{"formula": "diamond cubic silicon", "sg": "Fd-3m", "case": "Nb interstitial defect (Nb_i), charge +1, spin 1, about C3v symmetry, nucleus: Si with 4 Si at 2.33 to 2.46 Å and 1 Nb at 2.44 Å, 2.44 Å from the atom with the most spin", "xc": "DD-PBE0 on HSE06 geometries", "remark": "sensitive to the k-mesh", "net spin within the atom's Voronoi cell [electrons]": 0.041}
{"formula": "monoclinic hafnia", "sg": "P21/c", "case": "H–Ti defect pair (H_i–Ti_Hf), charge 0, spin 1/2, about C1 symmetry, nucleus: Ti with 7 O at 2.08 to 2.20 Å and 1 H at 2.20 Å, part of the defect and with the most spin", "xc": "r2SCAN on HSE06 geometries", "net spin within the atom's Voronoi cell [electrons]": 0.879}
{"formula": "4H-SiC", "sg": "P63mc", "case": "Ti on Si's site next to a vacancy of C, 4H polytype, charge +1, spin 1/2, on the hexagonal site of C and the quasi-cubic site of Si, about Cs symmetry, nucleus: Si with 4 C at 1.89 to 1.91 Å, 3.37 Å from the atom with the most spin", "xc": "HSE", "net spin within the atom's Voronoi cell [electrons]": 0.004, "atomic s spin population ρ_s (PAW sphere) [electrons]": 0.002, "p-projected spin magnetization within the atom's PAW sphere [electrons]": 0.002}